Task: estimate the HSEsol result for Mo4Se7Te [Pm] (+3% biaxial strain in the (001) plane).
Answer: theoretical direct band gap 1.450 eV

Task: estimate the PET-OMAD-S (machine-learned potential) result for Nb3VC2N2 [P3m1].
Answer: E<sub>f</sub> -0.80 eV/atom

Q: What does r2SCAN meta-GGA give for zinc-blende CdSe [F-43m] (+3% uniaxial strain along [001]) (remark: without LO-TO splitting)?
A: The ω<sub>max</sub>(Γ) is 166 cm-1.
Measurements on unstrained CdSe (zincblende, F-43m) find a zone-centre TO phonon of 169 cm⁻¹ (300 K).

Q: What does DFT (PBE) give for trigonal Bi<sub>3</sub>Ga<sub>2</sub>In [P3m1]?
A: The volume per atom is 35.5 Å^3/atom.

Q: What does PET-MAD-S 1.6 (machine-learned potential) give for rhombohedral HfSi<sub>4</sub>C<sub>5</sub> [R3m] (remark: without LO-TO splitting)?
A: The ω<sub>max</sub>(Γ) is 896 cm-1.

Task: estimate the SevenNet-0 (machine-learned potential) result for NbSiC2 [P63mc].
Answer: bulk modulus B 194 GPa

Q: What does DFT (PBE) give for monoclinic GaScSi<sub>2</sub>O<sub>7</sub> [C2] (remark: doubtful: it includes the strain energy of another functional's geometry)?
A: The E<sub>f</sub> is -2.69 eV/atom.

Q: What does DFT (PBEsol) give for cubic TiSrO<sub>3</sub> (biaxially strained by +1.5% in the (001) plane)?
A: The theoretical bandgap is 1.74 eV.
Experiment gives unstrained TiSrO3 (cubic perovskite, Pm-3m) a band gap of 3.2 eV.

Task: estimate the DFT (PBEsol) result for cubic MgCaGe [F-43m].
Answer: volume per atom 25.2 Å^3/atom

Task: estimate the DFT (PBE) result for hexagonal ZrNb<sub>2</sub>C [P6<sub>3</sub>/mmc].
Answer: D<sub>calc</sub> 7.322 g/cm3, ⟨d<sub>NN</sub>⟩ 2.426 angstrom, unit-cell parameter a 3.133 angstrom, unit-cell edge length c 15.42 angstrom and average of the 12 shortest interatomic distances from the Zr site 3.159 angstrom

Q: What does DFT (PBE) give for rhombohedral Al<sub>2</sub>FeLaO<sub>6</sub> [R32] (remark: not the ground state)?
A: The orientationally averaged effective hole mass (harmonic average) is 1.267 m0 and the maximum local spin moment is 3.925 Bohr magnetons.

Q: What does HSE06@PBE give for monoclinic MoWS<sub>3</sub>Se [Cm]?
A: The theoretical direct band gap is 1.848 eV.

Q: What does DFT (PBE) give for cubic Mn<sub>2</sub>PtRu [F-43m] (in the FePtMn<sub>2</sub> lattice) (remark: doubtful)?
A: The average DOS within approximately ±0.2 eV of the Fermi level is 1.380 states/eV per atom, the ⟨v<sub>F</sub>⟩ is 2.626 10⁵ m/s, the spin polarisation in the vicinity of the Fermi level is 6.04 % and the maximum local spin moment is 2.556 Bohr magnetons.

Task: estimate the DFT (PBE) result for orthorhombic Ca<sub>3</sub>AsSb [Pmm2] (ε<sub>biax</sub> = +2% in the (001) plane, all other strains zero) (remark: doubtful).
Answer: average electron effective mass 0.29 m0

Task: estimate the HSE06@PBE result for Ge3N4 [P31c] (-0.5% biaxial strain in the (0001) plane).
Answer: theoretical direct band gap 4.145 eV

Task: estimate the r2SCAN meta-GGA result for C14 Os<sub>2</sub>Sc.
Answer: D<sub>calc</sub> 14.23 g/cm3, ⟨d<sub>NN</sub>⟩ 2.693 angstrom, min. Os–1NN distance 2.487 angstrom and first-shell Os bond distance (max.) 3.079 angstrom